First-principles data

| Compound | Symmetry | Functional | Excess of the least direct gap over the band gap with spin-orbit coupling in HSE06 [eV] | Valley splitting of the valence edge in HSE06 [meV] |
|---|---|---|---|---|
| ZnMoTeO$_6$ | No. 18 | HSE06 with spin-orbit coupling | 0.17 | 0.000 |
| RbTaO3 | R3m | HSE06 with spin-orbit coupling | 0.58 | 0.000 |
| PbAlIO$_6$ | No. 149 | HSE06 with spin-orbit coupling | 0.19 | 2 |
| alpha-BiB3O6 | C2 | HSE06 with spin-orbit coupling | 0.14 | 64 |